## Zr8Rh2FeNi in P4212, -2.25% biaxial strain in the (001) plane, other dimensions held
DFT (PBEsol) results
density of states within about 0.4 eV of the Fermi level: 1.131 states/eV per atom
energy relative to the unstrained cell: 20.61 meV/atom
mean in-plane stress, positive in tension: -8.277 GPa

## PdNi3 in #44, AFM stacking of FM (100) layers
r2SCAN meta-GGA results
density of states within about 0.4 eV of the Fermi level: 1.758 states/eV per atom
largest spin moment on one atom: 0.801 μB